{"compound": "amorphous In-Ga-Zn oxide (In:Ga:Zn = 3:1:1)", "system": "In atom (bonded to 5 O; 3.81 Å from the defect) at an O vacancy (charge 0; the missing O was bonded to 2 In and 1 Zn; nearest metals In at 2.0 Å, Zn at 2.1 Å, In at 2.6 Å, In at 2.7 Å and Ga at 3.4 Å)", "method": "r²SCAN", "remark": "not checked against measurements; a learned potential made the glass; it may ionize in a larger cell; with the core hole its sign may differ", "ΔEB(In 1s, initial state) with respect to the pristine-film In average [eV]": -0.16, "In 1s binding energy shift in the initial-state approximation, relative to the same atom without the defect [eV]": 0.00}
{"compound": "an adlayer of Cp on Si-terminated Mo3Si(110)", "system": "1.35 nm² cell", "method": "optB88-vdW//rev-vdW-DF2", "remark": "not checked against measurements", "average formation energy per adsorbate with respect to CH4 and H2 gases, 5.2 adsorbates/nm² [eV]": 5.82, "average formation energy per adsorbate with respect to CH4 and H2 gases, 5.9 adsorbates/nm² [eV]": 6.02}